thermal ALD of NiSi on Ni/Si-terminated NiSi(010) (axes b < a < c) from Ni(dmap)2, then SiH4, then H2 (doses: 10 Pa for 2 s then 100 Pa for 10 s then 100 Pa for 10 s, with 5 s purges, dmap: 1-dimethylamino-2-propoxide) was studied in a mean-field microkinetic model on optB88-vdW//rev-vdW-DF2 (worse than guessing on published processes) (remark: this model missed its lab check; growth from the precursor alone may be false; the precursor already loosens a ligand as it lands; the model has no sink for the precursor's carbon, so any that stays limits growth; saturation is unsure, as dense layers rebuild the surface; self-limited growth, off the film's composition, with solid SiO2 favoured; the amount may depend on the film's assumed reach; not yet steady), where its net Ni growth per cycle at 100 °C equals 16 atoms/nm² and its net Si growth per cycle at 100 °C equals 32 atoms/nm².
Within a mean-field microkinetic model on optB88-vdW//rev-vdW-DF2 (worse than guessing on published processes), thermal NiCp(NO)/NH3/H2 ALD of Ni on Ni(111) (doses: 10 Pa for 2 s then 100 Pa for 10 s then 100 Pa for 10 s, with 5 s purges) (remark: this model missed its lab check; the model has no sink for the precursor's carbon, so any that stays limits growth; self-limited growth, with solid C favoured) is found to have a net Ni growth per cycle at 200 °C of 0.41 atoms/nm².
Within a mean-field microkinetic model on rev-vdW-DF2 (worse than guessing on published processes), thermal ALD of NiSi2 on Si-terminated NiSi2(111) from Ni(EtCp)2, then SiHCl3, then H2 (doses: 10 Pa for 2 s then 100 Pa for 10 s then 100 Pa for 10 s, with 5 s purges) (remark: this model missed its lab check; growth from the precursor alone may be false; the model has no sink for the precursor's carbon, so any that stays limits growth; saturation is unsure, as dense layers rebuild the surface; no growth of NiSi2; that may be false, as this functional puts deposition too far uphill) is found to have a net Ni growth per cycle at 100 °C of 0.066 atoms/nm² and a net Si growth per cycle at 100 °C of 0.0061 atoms/nm².